First-principles data

HSE06 hybrid DFT gives hexagonal Cu3Si [P63/mmc] an average volume per atom of 12.0 A^3/atom.
HSE06 hybrid DFT gives cubic WAl [Pm-3m] (remark: doubtful: it includes the strain energy of another functional's geometry) a ΔH_f of 0.46 eV atom⁻¹.